{"formula": "N on O's site in amorphous Ga-Zn oxide (Ga:Zn = 1:5)", "case": "at an O site originally bonded to Ga at 1.81 Å, Zn at 1.86 Å, Zn at 1.92 Å", "xc": "HSE06 (relaxed in HSE06)", "remark": "a learned potential made the glass; not checked against measurements, and a related check on crystals missed; one site in one model", "transition level ε(-1/0) measured down from the CBM [eV]": 0.63, "transition level ε(-1/0) measured from the VBM [eV]": 1.94}
{"formula": "B2H6 adsorbed on amorphous Al2O3 with 7.2 F per nm²", "case": "coverage 0.90 per nm², intact", "xc": "r²SCAN+rVV10", "remark": "one small patch, and a learned potential made the glass; the surface is metastable, as it has a lower form", "shortest bond from adsorbate H to surface Al [angstrom]": 1.99, "largest B-H bond length change upon adsorption [angstrom]": 0.034}